Simulation summary

Crystal, Symmetry, Case, Theory, Remark, Result
1T-SnSe2, P-3m1, interstitial Sn, HSE, further charges may be stable, charge-state transition level (2+/4+) referenced to the VBM 0.57 eV; charge-state transition level (2+/4+) under the CBM 0.73 eV; charge-state transition level (+/2+) referenced to the VBM 1.22 eV; charge-state transition level (+/2+) under the CBM 0.08 eV; charge-state transition level (0/+) referenced to the VBM 1.28 eV; charge-state transition level (0/+) under the CBM 0.02 eV
tetragonal Ir2NaP2, I4/mmm, -, r²SCAN, -, volume per atom 18 Å3/atom
ZnGaAsS, R3m, As vacancy, DD-RSH-CAM, further charges may be stable, charge-state transition level (2−/−) referenced to the VBM 2.03 eV; charge-state transition level (2−/−) under the CBM 0.16 eV; charge-state transition level (3−/2−) referenced to the VBM 2.10 eV; charge-state transition level (3−/2−) under the CBM 0.09 eV
ZnSnSb2, I-42d, "neutral Zn vacancy, Zn-rich", r2SCAN+rVV10, -, ΔEf without atomic relaxation 1.81 eV; total moment difference (final − initial) 0.0 μ_B
tetragonal B2C2Dy, P4/mbm, "(0 0 1) slab, top layer half a layer of Dy, then B2C2", r²SCAN, -, E_vac − EF 3.3 eV
LiRuIn2, Fm-3m, "(100) surface, ending in half a plane of In over LiRu", r²SCAN, -, E_vac − EF 3.6 eV
AgCuZnSiTe4, I-4, Zn on Cu's site, HSE, further charges may be stable, charge-state transition level (0/+) referenced to the VBM 0.97 eV; charge-state transition level (0/+) under the CBM 0.01 eV
orthorhombic perovskite praseodymium indate, -, "point defect H_{i}, in the growth that favours it most", r2SCAN with HSE06 band edges, -, formation energy (EF = Eg/2) 0.54 eV
hexagonal Al3Ba10Ge7, P6_3/mcm, "(10-11) slab, top layer AlGe, then Ba", r²SCAN, -, average surface stress (fxx + fyy)/2 (positive in tension) 0.1 N/m
corundum aluminum(III) oxide, R-3c, "Na_{i} diffusion, q = +1", r²SCAN, -, energy barrier for migration within the (0 0 1) plane 2.71 eV; upper bound for the barrier height of long-range 3-D migration 4.26 eV
triclinic O12Y4Zr3, P-1, "(2 1 -3) slab, top layer Y2ZrO6, then Zr, from the bulk band edges", r²SCAN, -, electron affinity χ 1.1 eV
hexagonal GeMn3, P6_3/mmc, isolated Zr solute atom, r²SCAN, it replaces Mn, enthalpy of solution at saturation 1.54 eV; solute misfit volume 14.9 Å³ per solute atom; impurity magnetic moment -0.5 μ_B
triclinic Al11NO15, P1, "point defect V_{N}, in the growth that favours it most", r2SCAN with HSE06 band edges, further charges may be stable, "formation energy (charge +3, Fermi level at VBM) -5.53 eV; formation energy (charge +2, Fermi level at VBM) -3.83 eV; formation energy (charge +1, Fermi level at VBM) -2.12 eV; formation energy (charge 0, Fermi level at VBM) 3.19 eV; formation energy (charge -1, Fermi level at VBM) 9.06 eV"
CdInPSe, R3m, Li on Cd's site, r2SCAN+rVV10 with HSE06 band edges, -, charge-state transition level (−/0) referenced to the VBM 0.05 eV; charge-state transition level (−/0) under the CBM 1.31 eV
hexagonal CsI3Ni, P6_3/mmc, "(10-11) slab, top layer I (out of CsI), then Ni, CsI and 2 I and, on the other side, top layer Cs (out of CsI), then 2 I, Ni, 2 I, CsI and Ni", r2SCAN+U+rVV10, -, mean surface energy γ 0.29 J m⁻²; occupied surface-state level above the bulk VBM 0.31 eV; energy of the lowest unoccupied surface state below the CBM 0.20 eV; mean surface stress (fxx + fyy)/2 (tension positive) 0.1 N/m
orthorhombic BaRbS4Ta, Pnma, "(1 0 1) slab, top layer 2 S, then Rb", r2SCAN+rVV10, -, surface energy γ 0.4 J m⁻²
RhTe6I3, R-3c, "Br on I's site, in equilibrium with the phases into which the crystal would decompose", r2SCAN+rVV10 with HSE06 band edges, -, formation energy (EF = Eg/2) 0.43 eV
orthorhombic Bi2Ca3O7, Cmc2_1, "(1 1 0) slab, top layer O, then Ca (out of CaO) and O", r²SCAN, -, surface energy γ 0.8 J m⁻²
tetragonal BeSe2Zn, I-42d, "point defect Zn_{Be}, in the growth that favours it most", r2SCAN with HSE06 band edges, -, formation energy (EF = Eg/2) 0.13 eV
Sc2O3, Ia-3, "N migration by the interstitial mechanism, bixbyite, charge +3", HSE, -, energy barrier for three-dimensional migration 0.65 eV
tetragonal CuMg4Rh3, I4/mmm, "(1 0 1) slab, top layer half a layer of Cu, then Mg", r²SCAN, -, surface energy γ 1.6 J m⁻²
monoclinic N3Sr2V, C2/c, "point defect C_{N}, site 4e at 0 0.55 0.25", r2SCAN with HSE06 band edges, further charges may be stable, "no-phonon line energy for electron trapping by the defect in charge state 0 1.71 eV; lattice reorganization energy λ (e⁻ capture, initial q = 0) 0.40 eV; average phonon energy ⟨ħω⟩ for electron trapping at a defect of charge 0 73 meV; lower bound on the Huang–Rhys factor S for electron capture in charge state 0 5.5; classical activation energy for non-radiative electron capture by a centre of charge 0 1.06 eV; emission peak energy for radiative electron capture in charge state 0 1.31 eV"
tetragonal La3N5S2Ta2, I4/mmm, "(0 0 1) slab, top layer S, then La, from the bulk band edges", r²SCAN, -, VBM depth below vacuum 5.3 eV
Ba13Sn8Si6As22, I-42m, Sm on Sn's site, HSE, 4f levels left out, charge-state transition level (0/+) referenced to the VBM 0.90 eV; charge-state transition level (0/+) under the CBM 0.28 eV; charge-state transition level (−/0) referenced to the VBM 1.01 eV; charge-state transition level (−/0) under the CBM 0.17 eV
tetragonal Au3BaGe, P4/nmm, "(1 0 0) slab, top layer half a layer of Au, then BaAuGe", r²SCAN, -, average surface stress (fxx + fyy)/2 (positive in tension) 0.6 N/m
rhombohedral MoO6V3, R3, "(01-12) slab, top layer 2 O, then VMo and, on the other side, top layer O, then O and 2 V", r2SCAN+U, -, mean surface energy γ 1.38 J m⁻²; mean surface stress (fxx + fyy)/2 (tension positive) 0.3 N/m
zircon (ZrSiO4), -, (F_{O} + N_{O}) complex, r²SCAN, -, association energy for (F_{O}-N_{O})^•• formed from F_{O}^• + N_{O}^• (positive = bound) -0.24 eV; association energy for (F_{O}-N_{O})^• formed from F_{O}^• + N_{O}^× (positive = bound) 0.21 eV; association energy for (F_{O}-N_{O})^× formed from F_{O}^• + N_{O}′ (positive = bound) 0.61 eV
NaGe2VO6, C2/c, "(110) surface, ending in GeO over O", r2SCAN+U, -, energy of the lowest unoccupied surface state below the CBM 0.83 eV; average surface stress (fxx + fyy)/2 (positive in tension) 1.4 N/m
monoclinic CaGeMg3N4, Cm, "point defect V_{N}, site 2a at 0.73 0 0.33", HSE, further charges may be stable, charge-state transition level (2+/3+) referenced to the VBM 0.04 eV; charge-state transition level (2+/3+) under the CBM 2.28 eV; charge-state transition level (+/2+) referenced to the VBM 0.24 eV; charge-state transition level (+/2+) under the CBM 2.09 eV; charge-state transition level (0/+) referenced to the VBM 2.30 eV; charge-state transition level (0/+) under the CBM 0.02 eV
hexagonal Na3Bi, P63/mmc, "(0001) surface, ending in Na over NaBi", r2SCAN+rVV10, -, surface energy γ 0.3 J m⁻²
orthorhombic copper indium disulfide (CuInS2), Pna2_1, "(1 0 0) slab, top layer CuInS, then S", r²SCAN, -, occupied surface-state level above the bulk VBM 0.14 eV; average surface stress (fxx + fyy)/2 (positive in tension) -0.1 N/m
ZnTi0.125Ge0.875O3, R-3, random alloy, HSE, -, calculated energy band gap 4.6 eV